[r2SCAN meta-GGA] Co1 Ir1 Mn1 Pb1 in Imm2, #44: calculated VBM–CBM gap = 0.00 eV
[PBE0@PBE] wolframite-type MgWO4 (001) surface, t_film = 4.9 Å: electron affinity (EA) = 2.32 eV
[r2SCAN meta-GGA] C1 N3 Nb2 Ta6 in P2/m, #10, neutral V_Ta (site 3 of 3), 24-atom supercell, elemental reference states: defect formation enthalpy ΔHf = 2.57 eV
[PET-MAD-S 1.6 (machine-learned potential)] Ag2 Rh1 Zn5 in I4/mmm, #139: elastic constant C44 = 60.27 GPa, Poisson's ratio (Voigt–Reuss–Hill average) = 0.355, polycrystalline longitudinal sound velocity = 4.016 km s⁻¹, polycrystalline transverse sound velocity = 1.902 km s⁻¹, Debye temperature ΘD from the average sound velocity = 261.1 K
[HSE06 hybrid DFT] ordered PbSe0.75Te0.25 (110) surface in P4/mmm, #123, t_film = 12.4 Å: specific surface energy = 0.13 J/m²
[SevenNet-0 (machine-learned potential)] Ge4 Ir1 in P3121, #152, Sc_Ir, 1 out of 6: energy of substitution = 0.14 eV
[r2SCAN meta-GGA] Cd1 O4 U1 in Cmmm, #65: calculated widest DOS gap near the Fermi level EF = 2.202 eV, calculated highest occupied to lowest unoccupied eigenvalue gap = 2.202 eV
[HSEsol] TaNb3W2C3 in P3m1: density of states N(E) averaged over approximately EF ± 0.4 eV = 0.302 states/eV per atom
[r2SCAN meta-GGA] Al2 Bi3 Cs3 Ga1 H3 in R3, #146: Voigt–Reuss–Hill shear modulus = 14.81 GPa, polycrystalline Young's modulus (Hill) = 36.88 GPa, energy relative to the composition-weighted average of CsGaBiH and CsAlBiH in their P3m1 forms = 1.861 meV/atom, Poisson's ratio (Voigt–Reuss–Hill average) = 0.245, polycrystalline longitudinal sound velocity = 2.890 km s⁻¹, polycrystalline transverse sound velocity = 1.678 km s⁻¹
[GGA-PBEsol] ordered Sr0.5Ca0.5Ni2Sn in P-6m2, #187, Sb_Sn, 1 out of 8: density of states N(E) averaged over approximately EF ± 0.4 eV = 0.640 states/eV per atom
[r2SCAN+D3(BJ)] Pt3 S1 Se7 Sn1 in P3m1, #156, neutral V_Se (site 4 of 7), 36-atom simulation cell: density of states N(E) averaged over approximately EF ± 0.4 eV = 0.193 states/eV per atom
[r2SCAN+D3(BJ)] ordered In0.625Ga0.375Te0.5Se0.5 in P3m1, #156, As_Se (site 2 of 4), 1 out of 12 (remark: doubtful: the moment doesn't fit the electron count, so bands are partly filled on this k-mesh): net spin magnetization integrated over the cell = 0.556 μ_B, largest local spin magnetic moment μ_spin = 0.125 μ_B
[r2SCAN meta-GGA] NbMo, (110) film, about 9 Å thick, with Ta for the outermost Nb: density of states N(E) averaged over approximately EF ± 0.2 eV = 0.871 states/eV per atom
[DFT-LDA] Al1 Bi1 O6 Sr2 (100) surface in I4/m, #87, t_film = 5.6 Å: electron affinity (EA) = 4.04 eV
[PBEsol+DMFT] Co1 Fe2 in P-6m2, #187: maximum long-time d-shell magnetic moment in the paramagnetic phase = 0.702 μ_B, max. d-shell μ_inst = 1.951 μ_B
[mBEEF] P2 Pd7 Sn1 Te2 in I4/mmm, #139, Cl_Te, 1 out of 4 (remark: doubtful: the average over energy may be far from the value at the Fermi level itself, and can even change the other way): density of states N(E) averaged over approximately EF ± 0.4 eV = 0.379 states/eV per atom
[MS1] Sb2 Sr1 Zn1 in P4/nmm, #129, Ca_Sr, 1 out of 8 (remark: doubtful): density of states N(E) averaged over approximately EF ± 0.4 eV = 0.175 states/eV per atom
[HSE06 hybrid DFT] Mo1 Ta6 W5 (010) surface in Immm, #71, t_film = 20.4 Å: work function = 4.96 eV
[r2SCAN meta-GGA] ordered Ge0.125Si0.875 in P1, #1, Al_Si (site 6 of 14), 1 out of 28 (remark: doubtful): energy of substitution = 0.74 eV
[DD-r2SCANH] Cd1 Te1, Sn_Te, 1 out of 16: calculated widest DOS gap near the Fermi level EF = 0.436 eV, net spin magnetization integrated over the cell = 2 μ_B, largest local spin magnetic moment μ_spin = 0.455 μ_B; vs expt.: undoped Cd1 Te1 (cubic, F-43m): band gap = 1.44 eV (direct)
[DFT-LDA] P in Amm2, #38, neutral V_P (site 4 of 4), 24-atom supercell, elemental reference states (remark: doubtful: it includes the strain energy of another functional's geometry): defect formation enthalpy ΔHf = 1.78 eV
[GGA-PBEsol] Hf3 Ru1 Zn2 (110) surface in P4/mmm, #123, t_film = 4.6 Å: density of states N(E) averaged over approximately EF ± 0.2 eV = 1.494 states/eV per atom
[r2SCAN meta-GGA] AgCu8Se6 in R-3: length of lattice vector a = 6.799 angstrom, cell length c = 20.84 angstrom
[BLYP] La2Au3Zn4Ga in P-4m2, neutral Au-on-La antisite, 30-atom cell: density of states N(E) averaged over approximately EF ± 0.4 eV = 0.542 states/eV per atom
[SCAN] InAl4As3Sb2 in Cm, (010) surface, 8.4 Å film: electron affinity (EA) = 4.09 eV
[r2SCAN meta-GGA] As3 In4 N1 in P-4m2, #115, neutral V_In (next to 2 N), 32-atom simulation cell (remark: doubtful: the result may have an error that comes from the set-up or the analysis): average outward movement of the atoms coordinating the defect site = 0.373 angstrom
[DFT-LDA] N3 Ta2 V1 in R32, #155: calculated VBM–CBM gap = 0.00 eV
[SevenNet-l3i5 (machine-learned potential)] Nb2 O6 V1 in C2/m, #12: B0 = 100 GPa
[r2SCAN meta-GGA] IrO2 in P42/mnm, C substituting for O, 12.5% C: length of lattice vector a = 4.532 angstrom, cell length c = 3.154 angstrom, average of the 3 shortest interatomic distances from the doping site = 1.926 angstrom, ΔV_atom/V_atom = 1.735 %
[r2SCAN+rVV10] V5B6 in Cmmm, Fe substituting for V (site 2 of 3), 1 in 20: density of states N(E) averaged over approximately EF ± 0.4 eV = 0.361 states/eV per atom, spin polarization P close to the Fermi level = -0.28 %, net spin magnetization integrated over the cell = 2.755 μ_B, largest local spin magnetic moment μ_spin = 2.348 μ_B
[r2SCAN+SOC] Pt3Ga in I4/mcm, (101) surface, 9.0 Å film (remark: doubtful: it includes the strain energy of another functional's geometry): specific surface energy = 1.63 J/m²
[r2SCAN meta-GGA] Ga1 Pt2 Ti1 (10-10) surface in P63/mmc, #194, t_film = 10.9 Å: calculated VBM–CBM gap = 0.00 eV